First-principles data

Compound & Space group & Theory & Transverse speed of sound in a polycrystal [km/s] & Elastic Debye temperature [K] \\
\hline
ZnHgIn$_{4}$S$_{8}$ & No. 216 & PET-OMAD-S (machine-learned potential) & 2.057 & 245.6 \\
Ta$_{3}$Nb$_{3}$As$_{5}$P & No. 8 & PET-OMat-S (machine-learned potential) & 3.106 & 396.7 \\
Na$_{4}$BaSrCd$_{2}$Sb$_{4}$ & No. 6 & GGA-PBEsol & 1.745 & 187.5 \\
LaSnPb$_{2}$ & No. 123 & rev-vdW-DF2 & 1.468 & 156.4 \\